vacuum-separated ZrO2 (011) slab containing 8 cation planes and constructed from the non-centrosymmetric orthorhombic structure (space group Pca2_1), polar axis c, with 3 × (O added as a peroxide) on each face per 38 Å² cell
functional: r2SCAN+rVV10
remark: not checked against measurements; rough
triplet energy relative to the singlet: 3.9 eV

a free-standing (001) film of 6 cation layers cut from monoclinic (P21/c) HfO2, with 2 × (O added as a peroxide) on each face per 26 Å² cell
functional: r2SCAN+rVV10
remark: not checked against measurements; rough
triplet energy relative to the singlet: 3.1 eV

a free-standing (111) film of 5 cation layers cut from polar orthorhombic (Pca21) Hf0.5Zr0.5O2, polar axis c, Hf and Zr in alternate planes, with 1 × (O added as a peroxide) on each face per 45 Å² cell
functional: r2SCAN+rVV10
remark: not checked against measurements; rough
triplet energy relative to the singlet: 3.2 eV

free-standing rock-salt (Fm-3m) MgO(110) slab with 10 cation layers, at -2% biaxial strain, bare
functional: r2SCAN+rVV10
remark: not checked against measurements; rough
triplet energy relative to the singlet: 3.9 eV

a free-standing (110) film of 5 cation layers cut from rock salt (Fm-3m) GaN, bare
functional: r2SCAN+rVV10
remark: not checked against measurements; unsure, as the film's gap is nearly or fully closed in r2SCAN+rVV10; only metastable; rough
triplet energy relative to the singlet: 1.2 eV